GGA-PBEsol gives one adsorbed Rh atom at a B-type step (triangular, {111}-like step face) on Rh(111) a shortest distance to an Rh atom at the bottom of the step of 2.51 Å, a Bader partial charge at the base of the step of -0.02 e and an absolute Hirshfeld spin magnetic moment at the base of the step of 0.00 μB.